formula & system & theory & remark & mean electronic polarisability at zero frequency [Å3] \\
\hline
gaseous HfEt(NMe2)2 & name: bis(dimethylamido)(ethyl)hafnium & ωB97M-V without VV10//ωB97X-D3(BJ) & not checked against measurements & 22.8 \\
gaseous GaMe2(OEt) & name: ethoxodimethylgallium & ωB97M-V without VV10//ωB97X-D3(BJ) & not checked against measurements & 12.5 \\
gaseous Si(vinyl)2 & name: divinylsilicon & ωB97M-V without VV10//ωB97X-D3(BJ) & not checked against measurements & 13.0 \\
gaseous ZrCl3(OSiMe3) & name: trichloro(trimethylsiloxo)zirconium & ωB97M-V without VV10//ωB97X-D3(BJ) & not checked against measurements & 21.9 \\
gaseous SeMe(SiH3) & name: methyl(silyl)selenium & ωB97M-V without VV10//ωB97X-D3(BJ) & not checked against measurements & 10.6 \\
gaseous BMe(OH) & name: hydroxo(methyl)boron & ωB97M-V without VV10//ωB97X-D3(BJ) & not checked against measurements & 5.81 \\
gaseous InMe & name: methylindium & ωB97M-V without VV10//ωB97X-D3(BJ) & not checked against measurements & 9.90 \\
gaseous WOBr2 & name: dibromooxotungsten & ωB97M-V without VV10//ωB97X-D3(BJ) & not checked against measurements; a ground state's spin is unsure & 12.8 \\